First-principles data

zinc monoxide, Au-on-Zn substitution (Au(Zn)), lowest-energy configuration for each charge state
functional: HSE06
remark: it may have changed its form; not checked against measurements
thermodynamic transition level ε(0/-1) relative to the valence band maximum under -2% biaxial strain in the (001) plane: 1.518 eV